Calculated properties

| formula | case | method | remark | result |
|---|---|---|---|---|
| α-quartz SiO2(0001) with a silanol number of 9.7 OH/nm² (all geminal) | etch step (*O)Si(OH)3 + H2O(g) → *OH + Si(OH)4(g) (H2O breaking the last Si-O back bond, with a neighbouring group of the surface as the proton's relay; once the site has reacted with 1 H2O), simulation box with 1.44 nm² in-plane area | rev-vdW-DF2//r2SCAN+rVV10 | not checked against measurements | E_ads of the reactant (negative if bound) -0.65 eV; energy of reaction for infinitely separated reactants and products 0.77 eV; ΔE (separated reactants → adsorbed products) -0.26 eV; energy required to desorb the volatile reaction product 1.03 eV |
| dimer-reconstructed Si(100)-(2×1) surface with each dimer atom capped by one H | etch step F2(g) → 2 F (together on a further Si), with the surface's Si-Si and Si-H parted (the first reaction of F2 near the Si-Si dimer bond of (*Si)2(*SiH)SiF), periodic surface cell, 1.18 nm² in area | RPBE//r2SCAN+rVV10 | not checked against measurements | reactant adsorption energy before reaction (negative means binding) 0.06 eV |